Simulation summary

(1,5-cyclooctadiene)dimethylplatinum adsorbed on hydroxylated α-Al2O3(0001), with 15.3 bridging OH per nm², coverage 0.73 × 10¹⁴ cm⁻², molecular state by r²SCAN+rVV10 -> Bader charge on the adsorbate (net, positive for electron loss) 0.01 e, vacuum level shift ΔE_vac due to adsorption -0.32 eV
reaction TaCp(CO)2* → Ta(CO)2* + (Cp)* on Si-terminated TaSi2(10-12) by r²SCAN+rVV10//rev-vdW-DF2 (remark: the same calculation in rev-vdW-DF2 missed its lab check; the surface itself rearranges; DFT didn't follow the whole path) -> reaction barrier measured from the adsorbed reactant 2.49 eV
interstitial H near the interface of HfO2/SiO2 on Si0.75Ge0.25(001) strained to Si, 0.4 Å into the Si0.75Ge0.25 from interface 4, the lower (001) face of Si0.75Ge0.25 against SiO2, bonded to 2 Si at charge +1, bonded to 1 Si at charge -1 by r2SCAN (remark: one site in one model; a metastable level in HSE06; the same calculation in HSE06 missed its lab check) -> thermodynamic charge-state transition energy (+1/0) from the valence band top of Si0.75Ge0.25 0.44 eV
amorphous 1:1:2 indium-gallium-zinc oxide, O atom (bonded to 2 In and 1 Ga at 1.84 to 2.09 Å), quenched structure 1, no defects by r2SCAN (remark: such values missed their lab check; a learned potential made the glass) -> ¹⁷O quadrupolar coupling constant C_Q 4.92 MHz, electric-field-gradient (EFG) asymmetry η 0.28
heavily hafnium-doped ZnO (P63mc, 2.78% of the zinc replaced, 1.2×10²¹ dopant atoms/cm³), periodically doped with neutral impurities, r2SCAN cell parameters from before doping, excluding SOC by HSE06 on r²SCAN geometries (remark: not checked against measurements) -> impurity potential seen by electrons 1.05 eV from E_C at a crystal momentum transfer of 0.60 Å⁻¹ (rms matrix element × V_cell) 40 eV Å³
the aqueous cleavage of the Si-N bond of Si(NH2)2F-NHSiH3 (a cluster model of silicon nitride) by F⁻, 4 further explicit waters, etchant at 1 mol/L, associative path by ωB97M-V/C-PCM//B3LYP-D4 (remark: this method missed its lab check; probably overstates the barrier, as another protonated group would leave first; ωB97M-V's Si-N barriers are far below those from measured etch rates) -> Gibbs free energy of activation ΔG‡ at 25 °C for the greatest climb from the reactants or any previously reached minimum 77.0 kJ/mol, log10 of the Eyring rate constant per bond (s⁻¹) at 25 °C and 1 M etchant -0.7
clean Si(100)-p(2×2) surface with asymmetric dimers, surface Si atom (bonded to 3 Si, and to Si of the adsorbate; 0.3 Å below the adsorbate-free surface's top heavy atom) beside reacted SiMeCl3 (split into CH3Cl2Si (on Si) and Cl (on Si)), adsorbate coverage of 0.85 per nm² by PBEsol ΔSCF on r²SCAN+rVV10 geometries (remark: its lab check passed, but had no case like this; other products may be lower) -> Si 2p3/2 XPS binding energy referred to the vacuum level of the surface before adsorption and calibrated to a single measured peak 104.49 eV, binding energy offset of the silicon 2p3/2 photoemission peak from the substrate's own peak 0.15 eV
Al(C2H5)3I* → Al(C2H5)2I* + C2H5* on Al/Sc-terminated Al3Sc(111) by optB88-vdW//rev-vdW-DF2 (remark: the same calculation in rev-vdW-DF2 missed its lab check; no saddle, as the path falls straight to the products) -> energy barrier of the proposed pathway from the adsorbed reactant 0.49 eV
monoclinic HfO2 in P21/c, monoclinic, sulfur-on-oxygen substitution next to nitrogen at an interstitial site (S_O–N_i), q = -3, 3-fold coordinated O site, host O–Hf bond lengths 2.04–2.14 Å by r2SCAN (remark: such values missed their lab check) -> initial-state shift in O 1s core-electron binding energy (ΔCEBE) from its perfect-crystal value, for a single atom 4.1 Å from the defect center -0.74 eV, initial-state shift in O 1s core-electron binding energy (ΔCEBE) from its perfect-crystal value, for a single atom 4.2 Å from the defect center -0.91 eV, initial-state shift in O 1s core-electron binding energy (ΔCEBE) from its perfect-crystal value, for a single atom 4.8 Å from the defect center -0.60 eV, initial-state shift in O 1s core-electron binding energy (ΔCEBE) from its perfect-crystal value, for a single atom 5.2 Å from the defect center -1.11 eV
isolated neutral Cs–Ta atom pair, energy: CM frame, scattering: classical, potential: repulsive part, state: lowest found by scalar-relativistic ωB97M-V (remark: not checked against measurements) -> momentum-transport cross section for collisions at 100 eV 5.98 Å², momentum-transport cross section for collisions at 300 eV 3.81 Å², momentum-transport cross section for collisions at 1000 eV 2.15 Å², momentum-transport cross section for collisions at 3000 eV 1.21 Å²
Cl interstitial in amorphous InGaZnO4 (cooling rate 3 K/ps), averaged over sites, Fermi level at E_C, chemical potential from ½Cl2 by DD-PBE0 (remark: a learned potential made the glass; not checked against measurements) -> formation energy of the defect in the -1 charge state -0.96 eV
amorphous 1:2:1 indium-gallium-zinc oxide, Ga atom (with a share of the trapped electrons; neighbours O at 1.84, 1.86 and 1.91 Å; nearest metal Zn at 2.57 Å; 1.65 Å from the defect) at an O vacancy (charge 0; the missing O was bonded to 2 Ga and 1 Zn; nearest metals Zn at 1.6 Å, Ga at 1.6 Å, Ga at 1.6 Å, Ga at 3.1 Å and Ga at 3.3 Å) by r²SCAN ΔSCF (remark: not checked against measurements; a learned potential made the glass) -> core-electron binding energy shift ΔCEBE of Ga 2p from the Ga mean in the defect-free film -0.07 eV
amorphous 4:2:3 indium-gallium-zinc oxide, Zn atom (bonded to 4 O; 3.91 Å from the defect) at interstitial H (charge -1; as H on metal; nearest metals In at 1.9 Å, In at 2.1 Å, In at 3.0 Å, Zn at 3.3 Å and Ga at 3.6 Å) by HSE06 on r²SCAN geometries (remark: such values missed their lab check; a learned potential made the glass; usually not the lowest form at this charge) -> ⁶⁷Zn NMR quadrupolar coupling parameter C_Q 33.1 MHz
gaseous GaH3(OH2), name: aquatrihydridogallium by binary-encounter-Bethe (BEB) theory on Hartree-Fock orbitals with an ωB97M-V threshold (remark: not checked against measurements) -> electron-impact ionization rate constant (Maxwellian EEDF, T_e = 2 eV) 2.3e-16 m³/s, electron-impact ionization rate constant (Maxwellian EEDF, T_e = 3 eV) 1.8e-15 m³/s, electron-impact ionization rate constant (Maxwellian EEDF, T_e = 5 eV) 1.1e-14 m³/s, electron-impact ionization rate constant (Maxwellian EEDF, T_e = 10 eV) 5e-14 m³/s
bcc Mo(110)/melt-quenched TiN/bcc Mo(110) junction with a TiN thickness of about 10 Å, most stable of 3 small samples, stacking sequence given bottom to top, close-packed rows aligned by r2SCAN (remark: a learned potential made the glass; the film has reacted with the leads) -> average net charge of the interlayer's nitrogen atoms from Bader partitioning -1.72 e, average net charge of the interlayer's titanium atoms from Bader partitioning 1.59 e
fcc Cu Σ9 (221)[1-10] symmetrical tilt grain boundary with Mo impurity, area per solute atom of 0.77 nm² by RPBE (remark: only its sign in r2SCAN was checked against measurements) -> Rice-Wang change in work of separation per solute atom, solute left in its as-cleaved position (negative if embrittling) 0.58 eV